Simulation summary

Au$_2$Cu$_2$InSn in I4mm
functional: PET-MAD-S 1.6 (machine-learned potential)
volume per atom: 18 A^3/atom

Si$_2$CSn in I-42d
functional: MACE-MPA-0 (machine-learned potential)
volume per atom: 17 A^3/atom